{"compound": "S on a Cu site at the Σ5 (310)[001] symmetric tilt grain boundary of θ-phase CuAl2", "system": "Γ = 1/0.91 atoms/nm²", "method": "DFT-r2SCAN", "remark": "not checked against measurements", "free-surface segregation energy from its most stable form, off the lattice sites beside an empty Cu site, in bulk CuAl2 (negative if bound) (solute at its most stable site on either fracture surface) [eV]": -2.51}